Calculated properties

[DFT-HSE06] orthorhombic Zr(SeO3)F2 [Pnma]: calculated min. direct gap = 5.48 eV
[DFT-HSE06] orthorhombic NaCa4(BO3)3 [Ama2]: calculated min. direct gap = 5.91 eV